According to r2SCAN+rVV10, the reaction H* + H* → H2(g) (recombinative desorption) at the two atoms of one dimer (Si-H and Si-H) on H-covered Si(001)-(2×1) having one P atom as the nearest non-bonded neighbour of the reaction site among equivalent top-layer sites (no H on P, 2.36 nm² cell) has a ZPVE correction to the activation barrier of -0.09 eV and a ZPE(separated products) − ZPE(initial state) of -0.16 eV. At the r2SCAN+rVV10 level, the reaction Ge2H6(g) → GeH3* + GeH3* (dissociative adsorption; GeH3 goes to the Si atom and GeH3 to the Ge atom) at the two atoms of one dimer (bare Si and bare Ge) on H-terminated Si0.5Ge0.5(001)-(2×1) apart from the reaction site, pseudomorphically strained to Si (−2.0%) (2.36 nm² cell) (remark: one random arrangement of the alloy) shows a ΔZPE‡ (transition state minus adsorbed state) of -0.06 eV, a ΔE_ZPE of the TS with respect to the separated reactants of -0.04 eV and a change in the pre-reaction adsorption energy on including ZPE of 0.02 eV. At the r2SCAN+rVV10 level, the etch step (*N)SiF3 + HF(g) → *NH + SiF4(g) (HF breaking the last Si-N back bond; once the site has reacted with 2 HF) on amorphous Si3N4 surface bearing 4.3 fluorine atoms and 4.3 NH groups per square nanometer (at the Si that starts bonded to F at 1.57, F at 1.58, F at 1.58 and N at 1.67 Å, whose 1.67 Å bond breaks, 1.16 nm² cell) (remark: one patch of a glass that a learned potential made; one site of one small amorphous model; the surface is metastable, as it has a lower form) shows a ΔZPE‡ (relative to the adsorbed state) of -0.05 eV, a ΔE_ZPE of the transition state vs. separated reactants of 0.00 eV and a ZPE(adsorbed reactant state) − ZPE(separated reactants) of 0.05 eV. According to r2SCAN+rVV10, the etch step (*O)2SiF2 + NH3(g) → (*O)SiF2(NH2) + *OH (NH3 breaking the Si-O back bond; once the site has reacted with 1 HF) on hydroxylated (101) face of α-cristobalite (SiO2) bearing 4.9 Q³ silanols per nm² (1.63 nm² cell) has a ΔZPE‡ (relative to the adsorbed state) of -0.12 eV, a ΔE_ZPE of the transition state vs. separated reactants of -0.02 eV, a ZPE(adsorbed reactant state) − ZPE(separated reactants) of 0.1 eV and a zero-point term in the energy of reaction, referenced to the separated reactants of 0.06 eV. At the r2SCAN+rVV10 level, the etch step CHF3(g) → CHF2 (on 1 Rh) + F (on 1 Rh) (CHF3 breaking its C-F bond) on (111)-oriented rhodium with a clean surface (0.99 nm² cell) (remark: r2SCAN+rVV10's magnetism here may be an artefact) shows a zero-point energy correction to the activation barrier, relative to the adsorbed state of -0.14 eV, a ZPVE correction to the saddle-point energy relative to isolated reactants of -0.13 eV, a ZPE contribution to the adsorption energy of the unreacted adsorbed state of 0.01 eV and a zero-point correction to ΔE_r, infinitely separated reactants to product of -0.07 eV. At the r2SCAN+rVV10 level, the reaction SiH2* → SiH* + H* (decomposition of an adsorbed fragment; the group's H moves to a surface Si atom that is bonded to its site) bridging neighbouring atoms of two dimers in one row (Si and Si) on otherwise clean silicon(001)-2×1 with one carbon atom in the nearest like top site not bonded to the site (2.36 nm² cell) shows a ZPVE correction to the activation barrier of -0.08 eV. According to r2SCAN+rVV10, the reaction O-H* + HfCp(NMe2)3 → O-Hf(C5H5)(NMe2)2* + HNMe2 (first ligand exchange) on hydroxylated monoclinic ZrO2(001), with 7.5 bridging OH per nm² (1.07 nm² cell) (remark: crowded by its periodic images) has a zero-point correction to the barrier height measured from the adsorbed reactants of -0.04 eV and a change in zero-point energy from the separated reactants to the transition state of -0.03 eV. At the r2SCAN+rVV10 level, the ligand transfer F* + GeCl4 → Cl* + GeFCl3, which hands Cl to a top Zr atom (originally bonded to 6 F) on ZrF4(100) in the β phase (1.54 nm² cell) shows a zero-point energy correction to the activation barrier, relative to the adsorbed state of 0.00 eV, a ZPVE correction to the saddle-point energy relative to isolated reactants of 0.03 eV, a ZPE contribution to the adsorption energy of the unreacted adsorbed state of 0.03 eV and a zero-point vibrational energy correction to the overall reaction energy, separated reactants to separated products of 0.00 eV. At the r2SCAN+rVV10 level, the reaction Al(CH3)3(g) → Al(CH3)2* + CH3* (dissociative adsorption; Al(CH3)2 goes to the As atom and CH3 to the Ga atom) at two bonded surface atoms (bare Ga and bare As) on clean GaAs(110) (1.35 nm² cell) shows a ΔZPE‡ (transition state minus adsorbed state) of -0.01 eV, a ΔE_ZPE of the TS with respect to the separated reactants of 0.06 eV, a change in the pre-reaction adsorption energy on including ZPE of 0.08 eV and a change in the product's energy relative to the separated reactants on including ZPE of 0.07 eV. At the r2SCAN+rVV10 level, the reaction H* + H* → H2(g) (recombinative desorption) at neighbouring atoms of two dimers in one row (Si-H and Si-H) on H-covered Si(001)-(2×1) having one Sb atom as the nearest non-bonded neighbour of the reaction site among equivalent top-layer sites (no H on Sb, 2.36 nm² cell) shows a ZPVE correction to the activation barrier of -0.10 eV and a ZPE(separated products) − ZPE(initial state) of -0.16 eV. According to r2SCAN+rVV10, the reaction Cl* + H* → HCl(g) (recombinative desorption) at the two atoms of one dimer (Ge-Cl and Ge-H) on otherwise clean Ge0.875Sn0.125(001)-2×1, strained to the lattice of Ge (−1.9%) (2.56 nm² cell) (remark: one random arrangement of the alloy) has a ZPVE correction to the activation barrier of -0.07 eV and a ZPE(separated products) − ZPE(initial state) of -0.06 eV. At the r2SCAN+rVV10 level, the ligand transfer F* + Hhfac → hfac* + HF, which hands hfac to a top Al atom (originally bonded to 5 F) on glassy AlF3 (1.39 nm² cell) (remark: one site of one small amorphous model) shows a zero-point energy correction to the activation barrier, relative to the adsorbed state of -0.05 eV, a ZPVE correction to the saddle-point energy relative to isolated reactants of -0.06 eV and a ZPE contribution to the adsorption energy of the unreacted adsorbed state of 0 eV. According to r2SCAN+rVV10, the etch step *RuCl2 + *Cl → RuCl3(g) (the Ru is an adatom, and takes Cl from the terrace) on Ru(0001) at a terrace loading of 1.0 Cl/nm² (1.01 nm² cell) (remark: the saddle covers only part of the step; the saddle may be that of another motion) has a zero-point vibrational energy correction to the activation barrier of -0.03 eV. According to r2SCAN+rVV10, the ligand transfer F* + Si(CH3)4 → CH3* + SiF(CH3)3, which hands CH3 to a top Sc atom (originally bonded to 5 F) on ScF3(100) slab at its fivefold-coordinated site (1.62 nm² cell) has a zero-point energy correction to the activation barrier, relative to the adsorbed state of -0.06 eV, a ZPVE correction to the saddle-point energy relative to isolated reactants of -0.04 eV and a ZPE contribution to the adsorption energy of the unreacted adsorbed state of 0.02 eV. At the r2SCAN+rVV10 level, the reaction Bi (adatom) + Ge (top layer) → Bi (top layer) + Ge (adatom) (an adatom's exchange into the top layer) on 2×1-reconstructed clean Ge(001) (2.56 nm² cell) shows a ZPVE correction to the activation barrier of -0.02 eV and a zero-point energy correction to the reaction energy of 0.00 eV. At the r2SCAN+rVV10 level, the reaction O-In(acac)2* + H2O → O-In(OH)(acac)* + Hacac (co-reactant's ligand exchange; following O-H* + In(acac)3 → O-In(acac)2* + Hacac; the grafted In is bonded to two O of the surface) on OH-covered a-InGaZnO4 with 6.9 OH nm⁻² (1.16 nm² cell) (remark: one patch of a glass that a learned potential made) shows a ΔZPE‡ (transition state minus adsorbed state) of -0.03 eV, a ΔE_ZPE of the TS with respect to the separated reactants of 0.08 eV, a change in the pre-reaction adsorption energy on including ZPE of 0.11 eV and a zero-point vibrational energy (ZPVE) correction to the reaction energy between separated reactants and separated products of 0.06 eV.